ordered Hf<sub>0.75</sub>Ti<sub>0.25</sub>S<sub>2</sub> (R-3m, No. 166) was studied in DFT (PBEsol), where its K<sub>0</sub> equals 47 GPa.

the Rh-Co compound Rh<sub>7</sub>Co (Fm-3m, No. 225) was studied in MACE-MPA-0 (machine-learned potential) (remark: not the ground state), where its K<sub>0</sub> equals 276 GPa.

Ga2Se2S3 (C2/m) was studied in MACE-MPA-0+D3(BJ) (machine-learned potential), where its K<sub>0</sub> equals 28 GPa.

Within r2SCAN meta-GGA, the indium gallium aluminum antimonide InGaAlSb<sub>3</sub> (Cm, No. 8) is found to have a K<sub>0</sub> of 51 GPa.

the barium copper bismuth telluride BaCuBiTe<sub>3</sub> (P2<sub>1</sub>/m, No. 11) was studied in DFT (PBEsol), where its K<sub>0</sub> equals 33 GPa.

ordered Mg<sub>0.5</sub>Cd<sub>0.5</sub>SiSb<sub>0.5</sub>As<sub>1.5</sub> (P1, No. 1) was studied in PET-OMAD-S (machine-learned potential), where its K<sub>0</sub> equals 58 GPa.

Within DFT (PBEsol), Mg2GaAsN4 (Pmn21) is found to have a K<sub>0</sub> of 149 GPa.

Within HSEsol, the Ca-La-Pd-Zn compound CaLaPdZn<sub>2</sub> (Imm2, No. 44) is found to have a K<sub>0</sub> of 59 GPa.

Within rVV10, Ag2BrICl2 (P1) is found to have a K<sub>0</sub> of 22 GPa.

the Zr-Cr-Ir-Pd compound Zr<sub>6</sub>Cr<sub>3</sub>Ir<sub>2</sub>Pd (Cmmm, No. 65) was studied in SevenNet-0 (machine-learned potential), where its K<sub>0</sub> equals 206 GPa.

the scandium indium yttrium nitride Sc<sub>3</sub>In<sub>2</sub>YN<sub>6</sub> (P2/m, No. 10) was studied in r2SCAN meta-GGA, where its K<sub>0</sub> equals 192 GPa.

Within DFT (PBEsol), the chromium aluminum fluoride CrAlF<sub>6</sub> (R-3, No. 148) is found to have a K<sub>0</sub> of 38 GPa.

AlGaPoS<sub>4</sub> (I-4, No. 82) was studied in optB88-vdW, where its K<sub>0</sub> equals 28 GPa.

CsRbLi2Zn2S4 (C2) was studied in PET-OMat-S (machine-learned potential), where its K<sub>0</sub> equals 33 GPa.

TiPd5P (P4/mmm) was studied in DFT (PBEsol), where its K<sub>0</sub> equals 199 GPa.

CaCl<sub>6</sub>CsSb (P312, No. 149) was studied in DFT (PBEsol), where its K<sub>0</sub> equals 13 GPa.